Within r2SCAN, trigonal Hf2Zr3N4 [P-3m1, No. 164] is found to have a formation energy of -1.7 eV per atom.
Within r2SCAN, monoclinic Ga2Al2GeO8 [C2/m, No. 12] is found to have a bulk modulus B0 of 181 GPa.
Within r2SCAN, monoclinic W2CoNi4 [C2/m, No. 12] is found to have a shear modulus of 91 GPa and an E of 245 GPa.
tetragonal LaAg4Cd7 [I-4, No. 82] was studied in r2SCAN, where its ρ equals 8.83 g/cc, its signed distance to the hull of all other phases (positive above) equals 13 meV per atom, its cohesive energy (E_coh) equals 2.09 eV per atom and its density of states at the Fermi level equals 0.48 per eV per atom.
Within r²SCANh, SrGa2As2O [P63mc] is found to have an εs of 12.
K3Nd4InTe8 [R-3m] (temperature: 300) was studied in Boltzmann equation in r²SCAN+rVV10, where its r2SCAN BTE lattice thermal conductivity at 300 K, averaged over x, y and z equals 1.31 W/m·K, its r2SCAN BTE phonon thermal conductivity κph in the direction of poorest heat conduction at 300 K equals 1.01 W/m·K, its max/min LTC anisotropy at 300 K (DFT-r2SCAN + BTE) equals 1.44 and its r2SCAN+vdW average phonon linewidth-to-frequency ratio at 300 K equals 2.7 %.
orthorhombic GdMnFeO5 [Pbam, No. 55] was studied in HSE06, where its calculated band gap equals 2.4 eV.
BeB2C2 [Pbcn] was studied in r2SCAN, where its shear modulus equals 110 GPa and its E equals 268 GPa.
Within r2SCAN, MnCoP4 [P21212] is found to have a volume of 13 Å^3/atom.
orthorhombic ordered Ga1.5Al0.5O3 [Pna21, No. 33] was studied in r2SCAN, where its formation energy equals -2.4 eV per atom.
rhombohedral Pt7Te6 [R-3m, No. 166] was studied in r²SCAN+D4, where its formation energy equals -0.3 eV per atom.
cubic LiCu2Sn [Fm-3m, No. 225] was studied in r2SCAN, where its formation energy equals -0.1 eV per atom.
Within r2SCAN, trigonal Pb2CdS3 [P-3m1, No. 164] is found to have an ion-clamped dielectric constant (r²SCAN) of 11.45.
a (101)-oriented tetragonal ScTiRu2 surface [P4/mmm, No. 123] was studied in PBEsol, where its electron work function equals 3.9 eV.
Within r2SCAN, hexagonal LiScTiB6 [P6mm, No. 183] is found to have a formation energy of -0.7 eV per atom.
cubic NbMo [Pm-3m, No. 221] was studied in r2SCAN, where its bulk modulus B0 equals 227 GPa.
Within the Bethe-Salpeter equation (on r²SCAN's bands, from G0W0's gap), monoclinic KCa3GaAl2Ge3O14 [Cm, No. 8] (gap: G0W0) is found to have a calculated E_opt (lowest bright exciton, QP gap from G0W0) of 5.43 eV.
a (201)-oriented monoclinic NaCa2Y2AsS4 surface [C2/m, No. 12] was studied in r²SCAN+rVV10, where its E_surf equals 0.8 J m-2.
Within r²SCAN+rVV10, a (10-11)-oriented hexagonal KBaBi surface [P63/mmc, No. 194] is found to have an E_surf of 0.5 J m-2.
Within r²SCANh, LiTiOF3 [Pc] is found to have a volume of 11 Å^3/atom.
CsAu [Fm-3m] was studied in r2SCAN, where its formation energy equals -0.3 eV per atom.
VO2 [I4/m] was studied in r2SCAN, where its shear modulus equals 43 GPa and its E equals 113 GPa.
Within Meep, on r²SCAN with the gap of HSE06, monoclinic ordered Cs2Mg0.75Zn2.25Te4 [P2, No. 3] is found to have a WGP ER (λ = 248 nm) of 55.0 dB and a WGP transmittance at 248 nm of 40 %.
monoclinic In3AsSe3 [Cm, No. 8] was studied in Boltzmann equation in r²SCAN+rVV10, where its fractional contribution of intermode tunnelling to κph at T = 300 K from the phonon Boltzmann equation in r2SCAN equals 2.99 %, its max/min LTC anisotropy at 300 K (DFT-r2SCAN + BTE) equals 2.35, its r2SCAN BTE phonon thermal conductivity κph in the direction of poorest heat conduction at 300 K equals 1.47 W/m·K, its mean ratio of phonon line width to phonon frequency at 300 K (DFT-BTE, r2SCAN) equals 1.90 % and its direction-averaged lattice thermal conductivity κL at 300 K from dispersion-corrected r2SCAN equals 2.3 W/m·K.
Within HSE06 without dispersion (on r²SCAN+D4's structures), 2H-tungsten disulfide (scheme: MBD-FI, parts: layers) is found to have a HSE06 exfoliation energy without dispersion correction of -2.8 meV/Å^2.
ThHfZr4Ge2O16 [P2] was studied in r2SCAN, where its formation energy equals -3.3 eV per atom.
Li2HgSiTe4 [I-42m] (temperature: 600, bands: hse06, carriers: electrons, doping: 19) was studied in AMSET without the carriers' screening of phonons (r²SCAN's bands fitted to HSE06's, with spin-orbit coupling), where its S (AMSET, ne = 10¹⁹ cm⁻³, T = 600 K) equals -285 μV/K, its maximum n-type power factor at 600 K (AMSET) equals 10.4 μW/(cm K²), its peak n-type thermoelectric power factor S²σ at 600 K along the most favorable axis, from AMSET equals 12.8 μW/(cm K²), its n-type power factor anisotropy at 600 K (AMSET, best-axis peak over worst-axis value at the same doping) equals 2.3 and its ZT at optimal n-type doping (T = 600 K, assumed κL) equals 0.46.
cubic La4As3 [Pm-3m, No. 221] was studied in a learned potential, on a structure that the potential relaxed and DFT didn't, where its MLIP-relaxed volume (no DFT relaxation) equals 31.93 Å^3/atom, its E_f (MLIP energy and geometry, not DFT-relaxed) equals -1.426 eV per atom and its machine-learned force field energy above the hull of competing phases (MLFF-optimised geometry, not optimised by DFT) equals 82 meV per atom.
a (021)-oriented orthorhombic HfPo2Te3 surface [Cmcm, No. 63] was studied in r²SCAN+rVV10, where its E_surf equals 0.2 J m-2.
Within r2SCAN, trigonal Mg2ZnO3 [P-3m1, No. 164] (temperature: 300, grain: 20) is found to have a c-axis phonon thermal conductivity κph at T = 300 K (Boltzmann transport equation, r²SCAN meta-GGA) of 8.75 W/m·K.
CsCuPTeSe2 [P21/c] was studied in r2SCAN, where its bulk modulus B0 equals 15 GPa.
Within G0W0@r²SCAN (with r²SCAN's spin-orbit coupling added), rhombohedral ordered CdTe0.5S0.5 [R3m, No. 160] is found to have a calculated minimum direct band gap (G0W0+SOC) of 0.90 eV and a calculated G0W0+SOC direct–fundamental gap difference of 0.00 eV.